When a phosphorus substitutional on gallium (PGa) in CuAu-ordered Ga0.5Al0.5As (atomically ordered alloy) is calculated with HSE06, the P–As nearest-neighbour bond length for charge +2 is 2.37 Å, the phosphorus displacement from the lattice site in the +2 charge state is 0.01 Å, the P–As nearest-neighbour bond length for charge 0 is 2.34 Å, the phosphorus displacement from the lattice site in the 0 charge state is 1.35 Å, the P–As nearest-neighbour bond length for charge -1 is 2.37 Å and the phosphorus displacement from the lattice site in the -1 charge state is 1.16 Å.